Computed values

At the spin-polarized r2SCAN+rVV10 on geometries relaxed without spin level, a ferroelectric Pca2_1 HfO$_{2}$(001) film sandwiched between Ti-terminated TiN(111) electrodes under short-circuit conditions (8 cation planes thick, rock-salt TiN strained to fit the film, abrupt single-domain model, polarization counted from cubic fluorite, with 1/2 O removed and 1/2 F added for each outermost cation at its top interface, polarized toward the top interface) (remark: not checked against measurements; includes any change in the interface's reconstruction) shows an energy change from the stoichiometric interface (relative to O2 and F2 at 0 K, uncorrected) of 0.58 eV per O replaced.

At the r2SCAN+rVV10 level, a Mg atom (in C5H5Mg; bonded to 2 C, and to 3 N and Si of the surface) of reacted MgCp2 (split into C5H5Mg (on N and Si) and C5H5 (on Si)) on β-Si$_{3}$N$_{4}$ (0001) surface without adsorbates (adsorption density 0.67 nm⁻²) (remark: the surface is metastable, as it has a lower form; other products may be lower) shows a shortest Mg–C bond length of 2.46 Å, a longest Mg–C bond of 2.47 Å, a minimum adsorbate–substrate bond length d(Mg–N) of 2.05 Å, a longest adsorbate–surface Mg–N bond of 2.36 Å, a bond length between adsorbate Mg and surface Si of 2.77 Å and a vertical offset Δz from the highest non-H atom of the pre-adsorption surface of -0.1 Å.